Calculated properties

hexagonal BN, C-on-B substitution neighboring an O-on-N substitution (CB–ON), at the measured lattice, charge 0, atom: C with 2 N at 1.40 Å, part of the defect
functional: r²SCAN
ground-state partial charge on carbon from Bader analysis: 0.87 e

adsorbate-free Pt(111), C atom (in CH3; bonded to 3 H, and to Pt of the surface) of the adsorbed product of the step AlMe2(OiPr) → AlMe(OiPr)* + Me*, surface coverage 0.94 nm⁻²
functional: r2SCAN on r2SCAN+rVV10 geometries
remark: the program warned about the relaxation's electronic state; the product may have lower forms
Bader effective charge of carbon in the ground state: -0.11 e
Bader charge on C in the core-hole state, including the charge of the hole: -1.07 e
Bader electron gain ΔN of the adsorbate in response to core ionization (overestimates the transferred charge): 0.77

adsorbate-free W(110), C atom (bonded to 2 H and 2 C; C-C 1.51 to 1.52 Å) of intact adsorbed BuSH, surface coverage 0.88 nm⁻²
functional: r2SCAN on r2SCAN+rVV10 geometries
remark: at best metastable, as a reacted form is lower
Bader effective charge of carbon in the ground state: 0.04 e
Bader charge on C in the core-hole state, including the charge of the hole: -1.07 e
Bader electron gain ΔN of the adsorbate in response to core ionization (overestimates the transferred charge): 0.45

β-Si<sub>3</sub>N<sub>4</sub>(0001) surface with 6.0 NH<sub>2</sub> and 6.0 NH groups per nm², C atom (in C5H4F3O2, which has no bond to the surface; bonded to 3 F and C) of reacted trifluoroacetylacetone (enol) (split into C5H4F3O2 (with no bond to the surface) and H (on N)), surface coverage 0.67 nm⁻²
functional: r2SCAN on r2SCAN+rVV10 geometries
remark: other products may be lower; less sure, as electrons probably drifted into a level that the hole pulls down
Bader charge on C in the core-hole state, including the charge of the hole: 0.89 e
Bader electron gain ΔN of the adsorbate in response to core ionization (overestimates the transferred charge): 0.06

(111)-oriented TiN with O on every N site of the next growth layer and H attached to one of every three such O atoms, C atom (in C12H35HfN4; bonded to 3 H and N; one of 4 alike) of reacted Hf(NEtMe)4 (turned into C12H35HfN4 (with H3 from the slab, on O)), surface coverage 0.62 nm⁻²
functional: r2SCAN on r2SCAN+rVV10 geometries
remark: an idealized termination; other products may be lower
Bader effective charge of carbon in the ground state: 0.23 e
range of initial-state C 1s core-level shifts among like atoms (max − min): 0.69 eV

4H-SiC, S-on-C substitution neighboring the F interstitial (S<sub>C</sub>–F<sub>i</sub>), 4H structure, charge state +1, at the carbon site coordinated by 4 silicon atoms at 1.88 to 1.90 Å
functional: r²SCAN
mean Bader charge on 3 C atoms at 3.5 Å from the defect centre: -2.72 e
mean Bader charge on 2 C atoms at 3.9 Å from the defect centre: -2.72 e
Bader charge of one C atom 4.1 Å from the defect center: -2.74 e

monoclinic ZrO<sub>2</sub>(001) hydroxylated to 7.5 bridged OH groups/nm², C atom (in C12H29N3Ta; bonded to 2 H, N and C; one of 4 alike) of the adsorbed product of the step O-H* + Ta(NtBu)(NEt2)3 → O-Ta(NtBu)(NEt2)2* + HNEt2, surface coverage 0.93 nm⁻²
functional: r2SCAN on r2SCAN+rVV10 geometries
remark: the product may have lower forms
Bader effective charge of carbon in the ground state: 0.37 e
Bader charge on C in the core-hole state, including the charge of the hole: -0.76 e
Bader electron gain ΔN of the adsorbate in response to core ionization (overestimates the transferred charge): 0.15
range of initial-state C 1s core-level shifts among like atoms (max − min): 0.42 eV

(3OH + H<sub>2</sub>O)/GaN(0001) with one adsorbate on each top-layer Ga, C atom (in C5H16NSi, which has no bond to the surface; bonded to 3 H and N; one of 2 alike) of reacted SiMe3(NMe2) (turned into C5H16NSi (with H from the slab, with no bond to the surface)), surface coverage 0.95 nm⁻²
functional: r2SCAN on r2SCAN+rVV10 geometries
remark: the slab has an unscreened polarization field; the surface is metastable, as it has a lower form; other products may be lower
Bader effective charge of carbon in the ground state: 0.24 e
Bader charge on C in the core-hole state, including the charge of the hole: -0.81 e
Bader electron gain ΔN of the adsorbate in response to core ionization (overestimates the transferred charge): 0.10
range of initial-state C 1s core-level shifts among like atoms (max − min): 0.09 eV

pristine monoclinic HfO<sub>2</sub>(-111), C atom (bonded to 3 H and C; one of 2 alike) of intact adsorbed AlMe2(OiPr), surface coverage 0.76 nm⁻²
functional: r2SCAN on r2SCAN+rVV10 geometries
Bader effective charge of carbon in the ground state: 0.04 e
Bader charge on C in the core-hole state, including the charge of the hole: -1.12 e
Bader electron gain ΔN of the adsorbate in response to core ionization (overestimates the transferred charge): 0.11
range of initial-state C 1s core-level shifts among like atoms (max − min): 0.19 eV

amorphous Ta2O5 with 4.7 OH per nm², C atom (in C6H18N3Zr; bonded to 3 H and N; one of 6 alike) of the adsorbed product of the step O-H* + Zr(NMe2)4 → O-Zr(NMe2)3* + HNMe2, coverage 0.79 per nm²
functional: r2SCAN on r2SCAN+rVV10 geometries
remark: one small patch, and a learned potential made the glass; the surface is metastable, as it has a lower form; the product may have lower forms
Bader effective charge of carbon in the ground state: 0.32 e
Bader charge on C in the core-hole state, including the charge of the hole: -0.76 e
Bader electron gain ΔN of the adsorbate in response to core ionization (overestimates the transferred charge): 0.10
range of initial-state C 1s core-level shifts among like atoms (max − min): 0.29 eV

adsorbate-free Cu(111), C atom (in a molecule with no bond to the surface; bonded to H and 2 C; one of 6 alike) of intact adsorbed benzene, surface coverage 1.14 nm⁻²
functional: r2SCAN on r2SCAN+rVV10 geometries
Bader effective charge of carbon in the ground state: -0.10 e
range of initial-state C 1s core-level shifts among like atoms (max − min): 0.10 eV

bare Si0.5Ge0.5(100), with buckled dimers (p(2×2)), C atom (in C8H13Pt; bonded to H and 2 C; C-C 1.37 to 1.42 Å) of reacted Pt(MeCp)Me3 (split into C8H13Pt (on Ge and Si) and CH3 (on Si)), coverage 0.82 per nm²
functional: r2SCAN on r2SCAN+rVV10 geometries
remark: one random arrangement of the alloy; other products may be lower
Bader effective charge of carbon in the ground state: -0.06 e